Computed values

According to AM05, CdZnO2 (space group P3m1) (at 5 GPa) has a minimum optical phonon frequency ω_min at the Γ point (imaginary modes negative) of 51.50 1/cm.
According to r²SCAN, Cd2InPO2 (space group I4/mmm, #139) (remark: doubtful: it includes the strain energy of another functional's geometry) has a heat of formation of -0.66 eV atom⁻¹.
At the PBE level, ZrTiN2 (space group R-3m) (-0.8% biaxial strain in the (0001) plane) shows a calculated electronic band gap of 0.00 eV.
At the r²SCAN level, LiPtCd2 (space group Fm-3m) shows a mean density of states in a window of roughly ±0.2 eV centred on EF of 0.309 states/eV per atom and a Fermi-surface average of vF of 10.80 10⁵ m/s.
According to WC, BiVO4 (space group P-4m2, #115) has a mean density of states in a window of roughly ±0.2 eV centred on EF of 0.328 states/eV per atom.
According to PBEsol, TaRuNiAl (space group P4mm, #99) has a Debye temperature from elastic constants of 328.8 K.
According to r²SCAN+rVV10, gamma-GeTe (-1% isotropic strain within the (001) plane) has a longest Te bond length in the first coordination shell of 3.137 Å and an ε⊥ (normal to the (001) plane) of 0.315 %.
According to PBE, rock salt LaP (space group Fm-3m, #225) (-1.2% isotropic strain within the (001) plane) has a mass density of 5.190 g cm⁻³, a mean NN distance of 2.990 Å, a minimum first-shell distance around P of 2.990 Å, a longest P bond length in the first coordination shell of 3.039 Å and an ε⊥ (normal to the (001) plane) of 0.413 %. Experimentally, unstrained LaP (cubic, Fm-3m) has a density of 5.18 g/cm³ (theoretical density).
At the HSE03 level, InH2F (space group P4/mmm, #123) shows a calculated electronic band gap of 0.00 eV.
At the r²SCAN+rVV10 level, MnNi2Zn (space group Pmmm, #47) (strained +4.5% in shear between [010] and [100]) shows a mean density of states in a window of roughly ±0.2 eV centred on EF of 0.358 states/eV per atom, a Fermi-surface average of vF of 5.840 10⁵ m/s, an electron spin polarization in an energy window around EF of -0.17 % and a largest local spin magnetic moment μ_spin of 3.723 μB.
At the HSEsol level, CsNaF2 (space group P4/mmm, #123) shows a calculated electronic band gap of 5.78 eV.
According to PBEsol, Zr2Fe2AsI (space group R3m) (remark: doubtful) has a reciprocal of the direction-averaged inverse hole effective mass of 1.228 m0.